We ran DFT-r2SCAN on Tb2O(SeO3)2 in P42/ncm and found that its hole effective mass in the ab plane is 27 m_0 and its m_h* along c is 0.90 m_0.
When Mn₃Co₃S₈ in R-3m, #166 is calculated with r2SCAN+SOC, the MAE/V is 0.041 MJ/m³, the E_MCA is 0.020 meV per magnetic atom and the spin magnetization μ₀M is 0.20 T.
We ran DFT-r2SCAN on V2Ni3 in Cmcm and found that its first-neighbor distance r(V–Ni) is 2.44 Å.
We ran DFT-r2SCAN on HfPd₂Sb in P6₃/mmc, #194 and found that its mean imaginary part of the interband dielectric function from 800 to 2500 nm is 19.
When AgIrCa₆Sr₂ in Fm-3m, #225 is calculated with DFT-r2SCAN, the average net Bader charge per Sr atom is 0.64 e, the average net Bader charge per Ca atom is 1.01 e, the average net Bader charge per Ir atom is -4.45 e and the average net Bader charge per Ag atom is -2.89 e.
When Sb2(SO4)3 in P21/c is calculated with DFT-r2SCAN, the E above hull is 0.0 meV/atom, the cohesive energy (E_coh) is 4.21 eV/atom, the volumetric mass density is 3.88 g cm⁻³ and the SOC-corrected formation energy is -1.378 eV/atom. In the lab, it shows a formation enthalpy of -575 kcal/mol (298 K).
When Al₄Ag₄Sr in I4/m, #87 is calculated with DFT-r2SCAN, the plasma energy is 3.31 eV, the root mean square (RMS) electron velocity on the Fermi surface is 6.90 ×10⁵ m/s, the ρ_0λ product is 33.5 ×10⁻¹⁶ Ω m², the minimum unscreened plasma frequency is 2.81 eV, the largest principal value of ω_p is 4.13 eV and the figure of merit ρλ along the optimal transport axis is 23.4 ×10⁻¹⁶ Ω m².
We ran DFT-HSE06 on Pb₇Br₂F₁₂ in P-6, #174 and found that its calculated bandgap energy is 5.20 eV.
When C₈H₁₆Cu₄I₄S₄ in P4/n, #85 is calculated with r2SCAN+rVV10, the electron effective mass m* is 0.65 m_0.
When Sr2Ti4O9F2 in C2/m is calculated with DFT-r2SCAN, the K_0 is 132 GPa.
When Sn₄Ni₃Th₃ in I-43d, #220 is calculated with DFT-r2SCAN, the interband ε_2 at 0.5 eV is 87, the interband ε_2 at 0.75 eV is 49, the interband ε_2 at 1 eV is 26, the interband ε_2 at 1.25 eV is 18, the interband ε_2 at 1.5 eV is 15 and the interband ε_2 at 2 eV is 19.
We ran DFT-r2SCAN on Na₆OCl₄ in R-3c, #167 and found that its O quadrupolar coupling magnitude is 1.10 MHz and its highest zero-field quadrupole resonance frequency of the O nuclei is 0.329 MHz.